amorphous In-Zn oxide (In:Zn = 1:1), O atom (bonded to 2 In and 2 Zn; 3.46 Å from the defect) at interstitial H (charge +1; as a hydroxyl; nearest metals Zn at 2.5 Å, Zn at 2.5 Å, In at 2.8 Å, In at 2.9 Å and In at 3.1 Å) by HSE06 on r²SCAN geometries (remark: such values missed their lab check; a learned potential made the glass) -> ¹⁷O quadrupole coupling C_Q (eQV_zz/h) 2.40 MHz
low-density a-InGaZnO$_4$ (ρ = 5.24 g/cm³), O atom (bonded to 2 In, 1 Ga and 1 Zn; 3.88 Å from the defect) at interstitial H (charge -1; as H on metal; nearest metals Zn at 1.6 Å, Zn at 1.7 Å, Ga at 2.7 Å, Zn at 3.1 Å and In at 3.1 Å) by r2SCAN (remark: such values missed their lab check; a learned potential made the glass; usually not the lowest form at this charge; the sign means little, as η is near 1) -> ¹⁷O quadrupole coupling C_Q (eQV_zz/h) -2.81 MHz, electric field gradient asymmetry parameter 0.90
Si(100)-(2×1) with two H per dimer, one on each dimer atom, methylsilane adsorbed, cell footprint 1.18 nm² by HSE06-D3(BJ)//r²SCAN+rVV10 (remark: not checked against measurements) -> adsorption energy of the intact molecule, negative when bound -0.36 eV
Sr3Al2Si2 (Immm), r2SCAN structure, axes a < b < c by PBEsol + Boltzmann transport with a constant mean free path (remark: the same calculation in r2SCAN missed its lab check; a component's sign depends on the scattering that is assumed; so anisotropic that a polycrystal's value can lie far from the mean) -> ordinary low-field Hall coefficient R$_H$ for B ∥ a at 295 K (negative for electrons) -4.31 ×10⁻¹⁰ m³/C, ordinary Hall coefficient R$_0$ at 295 K in a weak field parallel to b (negative for electron-like carriers) -11.0 ×10⁻¹⁰ m³/C, ordinary part of the weak-field Hall coefficient at 295 K for H//c (R$_H$ < 0 if electron-like) 3.95 ×10⁻¹⁰ m³/C, direction-averaged ordinary low-field Hall coefficient R$_H$ at 295 K (negative for electrons) -3.79 ×10⁻¹⁰ m³/C
free-standing (010)-oriented film of polar orthorhombic HfO$_2$ (Pmn21, 8 cation layers thick), pristine surface, indexed using lattice parameters 3.4, 5.1 and 3.8 Å by one-shot HSE06 on r²SCAN+rVV10 orbitals and geometries (remark: not checked against measurements) -> energy of the parent bulk crystal relative to the bulk monoclinic (P21/c) phase 136.2 meV per cation
the reaction CH3C* → CH2C* + H* on Si-terminated CoSi2(111) by optB88-vdW//rev-vdW-DF2 (remark: the same calculation in rev-vdW-DF2 missed its lab check) -> energy barrier for the surface reaction from the adsorbed initial state 0.93 eV
hydroxylated ($\bar{1}$11) surface of monoclinic ZrO$_2$, bearing 4.5 bridging OH groups per square nanometre, reaction OH* + EtSH → SEt* + H2O (surface group's replacement), cell cross-section 1.33 nm² parallel to the surface by ωB97M-V//r²SCAN+rVV10 (remark: not checked against measurements; the product isn't quite the equation's) -> E$_{rxn}$ (separated products vs. separated reactants) -0.21 eV, reaction energy ΔE, separated reactants → adsorbed products (before desorption) -1.25 eV, desorption energy of the gaseous product 1.04 eV
TiN(001)/a-HfO$_2$/TiN(001) MIM structure with 5.2 added oxygen atoms per nm², Ti atom (bonded to 2 O at 1.95 to 2.00 Å and 4 N at 1.98 to 2.42 Å; 0.6 Å outside the electrode's outer plane) in a stack by LAK ΔSCF on r²SCAN geometries (remark: atoms' shifts narrowly missed their lab check; one small model of the interface; the stack has a lower, rebuilt form) -> BE(Ti 2p3/2) from the Fermi level after calibration against a single measured line 456.18 eV, Ti 2p CLS vs. mean BE inside the electrode 1.25 eV
B20 cobalt monosilicide (P2$_1$3) by r²SCAN+rVV10//rev-vdW-DF2 in VASP -> ΔH$_f$ -0.51 eV/atom; vs measured: formation enthalpy -24 kcal/mol, or -0.52 eV/atom (FeSi type)
polar orthorhombic (Pca21) ZrO$_2$ with Ba on 3.12% of the cation sites and compensating vacancies on 1.56% of the O sites, (111) layer biaxially strained by +3%, one Zr$_{31}$BaO$_{63}$ quasirandom cell, no configurational averaging by r2SCAN (remark: not checked against measurements) -> one third of the trace of the static dielectric tensor at fixed strain 32.9, film k value (static, out-of-plane, fixed strain) 32.1, average ion-clamped dielectric constant ε$_∞$ 4.95, ε$_{aa}$(0) at fixed strain, a being the long axis 23.3, strain-clamped static dielectric constant ε$_{bb}$ 34.1, κ along the polar axis c (static, fixed strain) 41.3
gas-phase dissociation WO2(NMe2)2 → WO(NMe2)2 + O by B2GP-PLYP-D3(BJ)//ωB97X-D3(BJ) (remark: not checked against measurements) -> BDE at 0 K 7.28 eV
Cu$_2$O(100) with 5.6×10¹⁴ cm⁻² bridging OH (copper native oxide model), reaction O-H* + Ru(PhEt)(Et-chd) → O-Ru(PhEt)(Et-chd·H)* (Ru(PhEt)(Et-chd) = (1-ethyl-1,4-cyclohexadiene)(ethylbenzene)ruthenium), 1.43 nm² supercell, gas pressure 10 Pa by transition-state theory on HSE06-D3(BJ)//r²SCAN+rVV10 (remark: r2SCAN+rVV10 missed its lab check on sticking probabilities; a lower path may exist; crowded by its periodic images; the product can fall back, so it assumes a further step that takes 1 s) -> log10 of the net rate per site in s⁻¹ at 150 °C, ignoring competing reactions -14.0, log10 of the net rate per site in s⁻¹ at 250 °C, ignoring competing reactions -13.9, log10 of the net rate per site in s⁻¹ at 350 °C, ignoring competing reactions -14.3, log10 of the net rate per site in s⁻¹ at 450 °C, ignoring competing reactions -14.5
Ta$_2$O$_5$ with an amorphous structure, one N2 molecule, at rest in the deepest energy well of a single cell, centered 3.24 Å from the closest atom of the undisturbed matrix, with a closest contact of 2.96 Å between N and O by r²SCAN+rVV10 (remark: a learned potential made the glass) -> molecular Bader charge -0.01 e, molecular bond length 1.113 Å, Δr$_{max}$ of the host atoms 0.05 Å, deformation energy of the glass 0.01 eV
interstitial Ta in amorphous TaC, geometry-optimized from the largest cavities, site average by RPBE on r²SCAN geometries (remark: not checked against measurements; a learned potential made the glass; the glass settled further at some sites) -> formation energy with μ_Ta = E(bulk Ta) -0.81 eV
m-Hf$_{0.5}$Zr$_{0.5}$O$_2$ (011) slab in vacuum (P21/c, 7 cation layers), bare, with alternating planes of hafnium and zirconium by r²SCAN+rVV10 (remark: not checked against measurements) -> average bond length of 2-fold coordinated O at the surface with the higher vacuum level 2.00 Å, mean Bader charge on O atoms coordinated to 2 cations on the higher-vacuum-level face -1.25 e, average bond length of 3-fold coordinated O at the surface with the higher vacuum level 2.19 Å, mean Bader charge on O atoms coordinated to 3 cations on the higher-vacuum-level face -1.33 e
non-crystalline Si$_3$N$_4$ with surface concentrations [NH$_2$] = 4.3 nm⁻² and [NH] = 4.3 nm⁻², etch step (*N)2Si(OH)2 + H2O(g) → (*N)Si(OH)3 + *NH (H2O breaking the Si-N back bond; once the site has reacted with 1 H2O), Si site with initial bond lengths Si-O 1.63, 1.66 Å and Si-N 1.75, 1.79 Å, breaking the 1.75 Å bond, 1.16 nm² cell by RPBE//r²SCAN+rVV10 (remark: not checked against measurements; its edge-sharing tetrahedra may be unusually reactive; one patch of a glass that a learned potential made; one site of one small amorphous model; the surface is metastable, as it has a lower form) -> reaction energy from separated reactants to product 0.89 eV
a 4-atom Re cluster on graphene, lowest flat-lying form by r²SCAN+rVV10 -> closest Re···Re contact within the cluster 2.27 Å, shortest interatomic distance to C in the surface 2.23 Å, Q$_{Bader}$ of the cluster 1.05 e, cluster-projected net spin moment, Hirshfeld scheme 0.0 Bohr magnetons, cluster–support adhesion energy, E$_{adh}$ (gas-phase cluster fixed in the adsorbed geometry as reference, positive for binding) 1.89 eV
interstitial H in a stack of amorphous SiO2 between TiN(001) electrodes with 1.7 more O per nm², 8.0 Å from the electrode's outer plane at interface 1, in the amorphous SiO2, 8.6×10¹³ per cm² by r2SCAN (remark: one site in one model; a lone defect's would differ; only one void was searched; not checked against measurements) -> defect formation energy at the electrode Fermi level, referenced to H$_2$ molecules 1.66 eV
the gas-phase reaction Bi(OtBu)3 → Bi(OH)(OtBu)2 + Me2C=CH2 by r²SCAN-D4//PBE0-D3(BJ) (remark: not checked against measurements) -> reaction enthalpy change, ΔH$_{rxn}$ (298 K) 61.5 kJ mol⁻¹
polar orthorhombic (Pca21) ZrO$_2$ with Cd on 6.25% of the cation sites and compensating vacancies on 3.12% of the O sites, zero stress, single Zr$_{30}$Cd$_2$O$_{62}$ SQS, single domain, axis 1 ∥ long axis, axis 3 ∥ P (fluorite reference) by PBEsol (remark: not checked against measurements) -> 33 component of the piezoelectric stress tensor e -1.17 C/m2, 31 component of the piezoelectric stress tensor e -1.05 C/m2, 32 component of the piezoelectric stress tensor e -1.60 C/m2, 15 component of the piezoelectric stress tensor e -0.13 C/m2, 24 component of the piezoelectric stress tensor e 0.64 C/m2
amorphous mixed oxide of indium, gallium and zinc in the atomic proportions 5:1:3, O atom (bonded to 3 In; 3.67 Å from the defect) at interstitial H (charge -1; as H on metal; nearest metals Zn at 1.7 Å, Zn at 1.8 Å, Zn at 1.9 Å, In at 3.3 Å and In at 3.3 Å) by LAK on r²SCAN geometries (remark: such values missed their lab check; a learned potential made the glass; usually not the lowest form at this charge) -> ¹⁷O quadrupole coupling C_Q (eQV_zz/h) 5.72 MHz
gas-phase DEA reaction OsS$_3$ + e⁻ → OsS$_2$ + S⁻ by CCSD(T)//ωB97X-D3(BJ) (remark: not checked against measurements; some of this molecule's thresholds have a large triples correction) -> thermochemical threshold E$_{th}$(0 K) 2.89 eV
gas-phase dissociation AlH(NEtMe2)⁻ (in loosely held pieces) → AlH⁻ + NEtMe2 by ωB97M-V//ωB97X-D3(BJ) (remark: not checked against measurements; more diffuse functions might bind the anion more; the ion is at best metastable; a dipole-bound anion wouldn't show in this basis) -> dissociation energy (T = 0 K) 0.19 eV
reaction Ru(dmbd)(CO)3* → Ru(dmbd)(CO)2* + CO* on Ru(10-15), dmbd: 2,3-dimethylbutadiene by r²SCAN+rVV10//rev-vdW-DF2 (remark: this method puts whole depositions too far uphill; a bond is so stretched that an adsorbate may be little more than its pieces) -> reaction energy E$_{rxn}$, non-interacting separate adsorbates -2.04 eV